First-principles data

DFT (PBEsol) run on TiSnS4, sheet, +2% biaxial strain in its plane (remark: doubtful: the gap is so narrow that the bands may be crossed or inverted) finished: calculated Eg = 0.13 eV
GW (G0W0 from PBE) run on Mg3ZnO4 (space group Pm-3m), +1% biaxial strain in the (001) plane finished: calculated Eg = 4.10 eV
DFT (PBE) run on ordered Sn0.5Ge0.5Se (space group R-3m, No. 166), +3% biaxial strain in the (11-20) plane, other dimensions held finished: calculated Eg = 0.00 eV
DFT (PBE) run on ordered Hf0.125Ti0.875Si (space group Pmmm, No. 47), +1.6% uniaxial strain along [010] finished: calculated Eg = 0.00 eV
GW (G0W0 from PBE) run on ordered GaTe0.25Se0.75 (space group P3m1, No. 156) finished: calculated Eg = 1.20 eV
HSEsol run on HfWTi2O8 (space group Cmmm), -2% uniaxial strain along [100] finished: calculated Eg = 0.00 eV
WC run on InAlN2 (space group R-3m), +0.5% biaxial strain in the (0001) plane finished: calculated Eg = 1.79 eV; vs experimental value: Al0.5In0.5N (alloy, wurtzite, P63mc): optical gap 2.56 eV (film, sputtered on sapphire, degenerate n-type 10^20-10^21 cm-3, Burstein-Moss shifted)
GW (G0W0 from PBE) run on 2H-PbI2 (space group P-3m1), -3.6% biaxial strain in the (0001) plane, other dimensions held finished: calculated Eg = 2.87 eV; vs experimental value: unstrained PbI2 (P-3m1): band gap 2.5 eV
r²SCAN+D4 run on AgHF2 (space group R-3m, No. 166) finished: calculated Eg = 1.91 eV
HSE06@PBE run on Ta2O5 (space group Cm, No. 8), +3% shear strain between [010] and [001] finished: calculated Eg = 4.98 eV; vs experimental value: unstrained Ta2O5 (phase not stated): band gap 4.0 eV
r²SCANh run on MgCo3O4 (space group P3m1, No. 156) (remark: not the ground state) finished: calculated Eg = 1.73 eV
DFT (PBE) run on ZrS2, nanosheet, -1% biaxial strain in its plane finished: calculated Eg = 1.07 eV